{"compound": "single Se atom on a freestanding h-BN monolayer with one N vacancy", "system": "the relaxed defect's two sides differ, and one is called the upper", "method": "HSE06-D3(BJ) on r²SCAN+rVV10 geometries", "remark": "r2SCAN+rVV10 missed the one such barrier measured; only between two bound sites, not for getting free; leaving the opening costs more; partly strain, at r2SCAN+rVV10's lattice constant", "barrier to pass through the sheet from where it lands (from above) [eV]": 3.26, "barrier to pass through the sheet from where it lands (from below) [eV]": 3.26}
{"compound": "Sb adatom on free-standing O-doped 1H-MoS₂ monolayer (one upper-face S replaced by O)", "method": "rev-vdW-DF2 on r²SCAN+rVV10 geometries", "remark": "not checked against measurements; assumes that the spin changes freely", "out-of-plane diffusion barrier across the sheet from the top side, from the landing site [eV]": 6.00, "activation energy for passing through the sheet from below, starting from the landing site [eV]": 6.02}
{"compound": "one Sb atom on free-standing monolayer h-BN with a four-atom hole (one N and its three neighbours) whose 6 rim atoms are replaced by O", "method": "HSE06+rVV10 on r²SCAN+rVV10 geometries", "remark": "not checked against measurements; assumes that the spin changes freely", "energy barrier for passing through the monolayer from the landing site [eV]": 2.41}
{"compound": "one Ti atom on free-standing monolayer 1H-MoS2 with a vacancy of one Mo and all its six S neighbours", "method": "rev-vdW-DF2 on r²SCAN+rVV10 geometries", "remark": "not checked against measurements; the top is a crossing of two electronic states; the empty opening is metastable; assumes that the spin changes freely; leaving the opening costs more", "energy barrier for passing through the monolayer from the landing site [eV]": 0.22}
{"compound": "one Zn atom on a free-standing graphene membrane with a F-terminated nanopore made by removing one six-membered ring, with 6 rim atoms bearing one F each", "method": "RPBE on r²SCAN+rVV10 geometries", "remark": "not checked against measurements; a trap on the path costs more to leave", "energy barrier for passing through the monolayer from the landing site [eV]": 4.19}
{"compound": "single Sn atom on a pristine 2D GaSe sheet, one monolayer thick and freestanding", "method": "HSE06+rVV10 on r²SCAN+rVV10 geometries", "remark": "not checked against measurements; may not be converged; assumes that the spin changes freely", "energy barrier for passing through the monolayer from the landing site [eV]": 1.05}
{"compound": "Cs adatom on free-standing O-doped 1H-MoS₂ monolayer (one upper-face S replaced by O)", "method": "RPBE on r²SCAN+rVV10 geometries", "remark": "not checked against measurements", "out-of-plane diffusion barrier across the sheet from the top side, from the landing site [eV]": 13.65, "activation energy for passing through the sheet from below, starting from the landing site [eV]": 13.31}
{"compound": "single Au adatom on a free-standing pristine 1H-MoTe₂ monolayer", "method": "RPBE on r²SCAN+rVV10 geometries", "remark": "not checked against measurements", "energy barrier for passing through the monolayer from the landing site [eV]": 2.45}
{"compound": "single Pb atom on freestanding pristine monolayer 1T-HfS₂", "method": "HSE06+rVV10 on r²SCAN+rVV10 geometries", "remark": "not checked against measurements; may not be converged; assumes that the spin changes freely", "energy barrier for passing through the monolayer from the landing site [eV]": 4.82}
{"compound": "individual Hf atom on a free-standing 1H-MoS₂ membrane with a defect cut from its upper face by removing one Mo and three S atoms bonded to it", "method": "r²SCAN+rVV10", "remark": "not checked against measurements; the atom falls into the opening, which then holds it; a hop in from further out wasn't calculated; leaving the opening costs more", "out-of-plane diffusion barrier across the sheet from the top side, from the landing site [eV]": 0.00, "activation energy for passing through the sheet from below, starting from the landing site [eV]": 0.00}
{"compound": "one Sn atom on a substrate-free 1T-SnS₂ single layer with an isolated S vacancy in the upper atomic plane of S", "method": "r²SCAN+rVV10", "remark": "not checked against measurements", "out-of-plane diffusion barrier across the sheet from the top side, from the landing site [eV]": 2.41, "activation energy for passing through the sheet from below, starting from the landing site [eV]": 2.32}
{"compound": "one Pt atom on free-standing monolayer 1H-MoS2 with two S vacancies, one in each face and as close as they can be", "method": "r²SCAN+rVV10", "remark": "not checked against measurements", "energy barrier for passing through the monolayer from the landing site [eV]": 2.71}